Simulation summary

## YBiPdSe3 (Cmcm)
HSE06 results
calculated Eg: 0.06 eV

## BaGa2As2 (P2/m)
HSE06 results
calculated Eg: 0.53 eV